{"formula": "K₂GeSe₃", "sg": "P1̄", "xc": "HSE", "enthalpy of formation [eV/atom]": -0.97}
{"formula": "NbReO₆", "sg": "P4mm", "xc": "r²SCAN+rVV10, harmonic", "frequency of the lowest-lying optic mode at the Brillouin-zone centre (r²SCAN, imaginary taken as negative) [cm^-1]": -119, "highest optical phonon frequency at the Gamma point calculated with r2SCAN without LO/TO splitting [cm^-1]": 1026, "r2SCAN frequency of the softest cell-doubling mode (imaginary shown as negative) [cm^-1]": -108, "r2SCAN imaginary soft-mode frequency (most negative value, 0 if none) [cm^-1]": -119, "phonon cutoff frequency from r2SCAN [cm^-1]": 1067}